Calculated properties

## amorphous InGaZnO$_{4}$ cooled from the melt at 270 K/ps, Ga atom (neighbours O at 1.84, 1.85, 1.87 and 1.88 Å; nearest metal Ga at 3.07 Å; 3.31 Å from the defect) at an O vacancy (charge +1; the missing O was bonded to 2 In and 1 Ga; nearest metals In at 1.1 Å, In at 2.4 Å, Ga at 2.9 Å, Ga at 3.3 Å and Zn at 3.7 Å)
r²SCAN results
remark: not checked against measurements; a learned potential made the glass; the structure isn't a minimum in HSE06; this method's Ga and In couplings were 30 to 70% too small in two measured radicals; the isotropic part lacks core polarization; this form is never the stable one in HSE06
isotropic component of the ⁶⁹Ga hyperfine coupling tensor: 48.0 MHz
⁶⁹Ga principal hyperfine coupling (smallest in magnitude): 46.7 MHz
⁶⁹Ga HFC tensor principal value of intermediate magnitude: 47.7 MHz
principal value of A(⁶⁹Ga) with the largest magnitude: 49.7 MHz

## amorphous In-Ga-Zn oxide (In:Ga:Zn = 1:3:2), Ga atom (neighbours O at 1.83, 1.86, 1.98 and 2.01 Å; nearest metal Ga at 2.77 Å; 1.79 Å from the defect) at an O vacancy (charge +1; the missing O was bonded to 1 In and 2 Ga; nearest metals Ga at 1.8 Å, Ga at 1.8 Å, In at 2.5 Å, Ga at 3.0 Å and Zn at 3.2 Å)
HSE06 on r2SCAN geometries results
remark: not checked against measurements; a learned potential made the glass; this method's Ga and In couplings were 30 to 70% too small in two measured radicals; the isotropic part lacks core polarization; this form is never the stable one in HSE06
isotropic component of the ⁶⁹Ga hyperfine coupling tensor: 675 MHz
⁶⁹Ga principal hyperfine coupling (smallest in magnitude): 625 MHz
⁶⁹Ga HFC tensor principal value of intermediate magnitude: 628 MHz
principal value of A(⁶⁹Ga) with the largest magnitude: 772 MHz

## amorphous Ga$_{2}$O$_{3}$, Ga atom (neighbours O at 1.86, 1.88, 1.91, 1.99 and 2.06 Å; nearest metal Ga at 2.95 Å; 4.65 Å from the defect) at an O vacancy (charge +1; the missing O was bonded to 3 Ga; nearest metals Ga at 1.7 Å, Ga at 2.0 Å, Ga at 2.3 Å, Ga at 3.3 Å and Ga at 3.3 Å)
LAK on r2SCAN geometries results
remark: not checked against measurements; a learned potential made the glass; the isotropic part lacks core polarization; this form is never the stable one in HSE06
isotropic component of the ⁶⁹Ga hyperfine coupling tensor: 60.2 MHz
⁶⁹Ga principal hyperfine coupling (smallest in magnitude): 57.6 MHz
⁶⁹Ga HFC tensor principal value of intermediate magnitude: 57.8 MHz
principal value of A(⁶⁹Ga) with the largest magnitude: 65.1 MHz

## a-GaZnO (Ga:Zn = 1:2), Ga atom (neighbours O at 1.83, 1.83, 1.85 and 1.89 Å; nearest metal Zn at 2.84 Å; 3.99 Å from the defect) at an O vacancy (charge +1; the missing O was bonded to 4 Zn; nearest metals Zn at 1.8 Å, Zn at 2.4 Å, Zn at 2.5 Å, Zn at 2.5 Å and Ga at 3.2 Å)
HSE06 on r2SCAN geometries results
remark: not checked against measurements; a learned potential made the glass; this method's Ga and In couplings were 30 to 70% too small in two measured radicals; the isotropic part lacks core polarization; this form is never the stable one in HSE06
isotropic component of the ⁶⁹Ga hyperfine coupling tensor: 33.3 MHz
⁶⁹Ga principal hyperfine coupling (smallest in magnitude): 31.9 MHz
⁶⁹Ga HFC tensor principal value of intermediate magnitude: 32.1 MHz
principal value of A(⁶⁹Ga) with the largest magnitude: 35.8 MHz

## a-GaZnO (Ga:Zn = 1:5), Ga atom (neighbours O at 1.84, 1.85 and 1.88 Å; nearest metal Zn at 2.83 Å; 1.7 Å from the defect) with the most spin in its sphere at an O vacancy holding one H (charge 0; as H on metal; the missing O was bonded to 1 Ga and 3 Zn; nearest metals Ga at 1.7 Å, Zn at 2.0 Å, Zn at 2.0 Å, Zn at 2.2 Å and Zn at 3.1 Å)
r²SCAN results
remark: not checked against measurements; a learned potential made the glass; this method's Ga and In couplings were 30 to 70% too small in two measured radicals; the isotropic part lacks core polarization; this form is never the stable one in HSE06
isotropic component of the ⁶⁹Ga hyperfine coupling tensor: 1557 MHz
⁶⁹Ga principal hyperfine coupling (smallest in magnitude): 1491 MHz
⁶⁹Ga HFC tensor principal value of intermediate magnitude: 1493 MHz
principal value of A(⁶⁹Ga) with the largest magnitude: 1686 MHz

## amorphous In-Ga oxide (In:Ga = 1:5), Ga atom (neighbours O at 1.84, 1.88 and 1.89 Å; H at 1.58 Å; nearest metal Ga at 2.77 Å; 1.58 Å from the defect) at an O vacancy holding one H (charge 0; as H on metal; the missing O was bonded to 1 In and 2 Ga; nearest metals Ga at 1.8 Å, Ga at 2.0 Å, In at 2.1 Å, Ga at 3.6 Å and Ga at 3.6 Å)
LAK on r2SCAN geometries results
remark: not checked against measurements; a learned potential made the glass; it may ionize in a larger cell; the isotropic part lacks core polarization; this form is never the stable one in HSE06
isotropic component of the ⁶⁹Ga hyperfine coupling tensor: 138 MHz
⁶⁹Ga principal hyperfine coupling (smallest in magnitude): 128 MHz
⁶⁹Ga HFC tensor principal value of intermediate magnitude: 129 MHz
principal value of A(⁶⁹Ga) with the largest magnitude: 156 MHz

## amorphous In-Ga-Zn oxide (In:Ga:Zn = 5:1:3), Ga atom (neighbours O at 1.82, 1.83 and 1.86 Å; nearest metal Zn at 2.84 Å; 1.65 Å from the defect) with the most spin in its sphere at an O vacancy (charge +1; the missing O was bonded to 1 In, 1 Ga and 1 Zn; nearest metals Ga at 1.6 Å, Zn at 1.7 Å, In at 2.3 Å, Zn at 3.4 Å and In at 3.5 Å)
LAK on r2SCAN geometries results
remark: not checked against measurements; a learned potential made the glass; it may ionize in a larger cell; the isotropic part lacks core polarization; this form is never the stable one in HSE06
isotropic component of the ⁶⁹Ga hyperfine coupling tensor: 1181 MHz
⁶⁹Ga principal hyperfine coupling (smallest in magnitude): 1115 MHz
⁶⁹Ga HFC tensor principal value of intermediate magnitude: 1116 MHz
principal value of A(⁶⁹Ga) with the largest magnitude: 1313 MHz

## amorphous In-Ga-Zn oxide (In:Ga:Zn = 1:1:2), Ga atom (neighbours O at 1.83, 1.84, 1.87 and 1.95 Å; nearest metal Zn at 2.81 Å; 4.54 Å from the defect) at an O vacancy (charge +1; the missing O was bonded to 1 In, 1 Ga and 2 Zn; nearest metals Ga at 1.9 Å, Zn at 1.9 Å, In at 2.1 Å, Zn at 2.4 Å and In at 3.3 Å)
LAK on r2SCAN geometries results
remark: not checked against measurements; a learned potential made the glass; it may ionize in a larger cell; the isotropic part lacks core polarization; this form is never the stable one in HSE06
isotropic component of the ⁶⁹Ga hyperfine coupling tensor: 107 MHz
⁶⁹Ga principal hyperfine coupling (smallest in magnitude): 104 MHz
⁶⁹Ga HFC tensor principal value of intermediate magnitude: 104 MHz
principal value of A(⁶⁹Ga) with the largest magnitude: 113 MHz